According to HSE06//r2SCAN+rVV10, H/GaAs(110) with 5.9 H atoms nm⁻² adsorbed on the originally clean surface (1.35 nm² supercell) (remark: r2SCAN+rVV10 missed its lab check on level shifts) has a highest occupied level of the slab's upper half (relative to vacuum) of -5.22 eV and a lowest unoccupied level of the slab's upper half (relative to vacuum) of -3.35 eV.

At the r2SCAN+rVV10 level, Ge(100)-(2×1), with one H on each dimer atom, after adsorbing 3.1 O per nm² (1.28 nm² cell) (remark: a rebuilt layer, which a real surface needn't reach; this method missed its lab check on level shifts) shows a highest occupied level of the slab's upper half (relative to vacuum) of -5.04 eV and a lowest unoccupied level of the slab's upper half (relative to vacuum) of -3.56 eV.

According to r2SCAN+rVV10, an amorphous Si2N2O surface carrying 1.7 NH2, 3.4 OH and 3.4 NH per nm², with 0.8 HF per nm² adsorbed (1.18 nm² supercell) (remark: a rebuilt layer, which a real surface needn't reach; one patch of a glass that a learned potential made; the starting surface has a lower form) has a highest occupied level of the slab's upper half (relative to vacuum) of -6.06 eV and a lowest unoccupied level of the slab's upper half (relative to vacuum) of -1.12 eV.

According to r2SCAN+rVV10, the originally bare (0001) face of alpha-Al2O3 with 5.1 oxygen atoms removed per square nanometer and 2 Br put in place of each (1.37 nm² supercell) (remark: a rebuilt layer, which a real surface needn't reach) has a highest occupied level of the slab's upper half (relative to vacuum) of -7.53 eV and a lowest unoccupied level of the slab's upper half (relative to vacuum) of -3.83 eV.

At the r2SCAN+rVV10 level, a rearranged form of bare β-Si3N4(0001), after adsorbing 12.0 Cl per nm² (1.50 nm² cell) (remark: a rebuilt layer, which a real surface needn't reach) shows a highest occupied level of the slab's upper half (relative to vacuum) of -6.46 eV and a lowest unoccupied level of the slab's upper half (relative to vacuum) of -3.89 eV.

At the HSE06//r2SCAN+rVV10 level, hydroxylated monoclinic ZrO2 (001) surface with 7.5 bridging OH/nm², after uptake of 0.9 HCl/nm² (1.07 nm² supercell) shows a highest occupied level of the slab's upper half (relative to vacuum) of -7.63 eV and a lowest unoccupied level of the slab's upper half (relative to vacuum) of -2.42 eV.

According to HSE06//r2SCAN+rVV10, 4H-SiC(000-1), with one H on each top C atom, after adsorbing 1.0 O per nm² (0.98 nm² cell) (remark: a rebuilt layer, which a real surface needn't reach; on the hexagonally stacked one of this polytype's two terraces; r2SCAN+rVV10 missed its lab check on level shifts) has a highest occupied level of the slab's upper half (relative to vacuum) of -4.42 eV and a lowest unoccupied level of the slab's upper half (relative to vacuum) of -1.41 eV.

At the r2SCAN+rVV10 level, GaN(10-10) with one NH2 on each top Ga and one H on each top N, after adsorption of 2.0 HCl per nm² (0.99 nm² supercell) shows a highest occupied level of the slab's upper half (relative to vacuum) of -6.14 eV and a lowest unoccupied level of the slab's upper half (relative to vacuum) of -3.48 eV.